When a Ga atom (neighbours O at 1.85, 1.86 and 1.88 Å; H at 1.55 Å; nearest metal Ga at 2.75 Å; 1.55 Å from the defect) at interstitial H (charge -1; as H on metal; nearest metals Ga at 1.5 Å, Ga at 2.5 Å, Ga at 2.8 Å, Ga at 2.9 Å and Ga at 2.9 Å) in amorphous Ga-Zn-O with Ga:Zn = 5:1 is calculated with HSE06 on r²SCAN geometries (remark: such values missed their lab check; a learned potential made the glass; usually not the lowest form at this charge; includes a lasting rearrangement of the glass), the ⁷¹Ga quadrupolar coupling constant C_Q is 21.7 MHz and the η_Q is 0.89.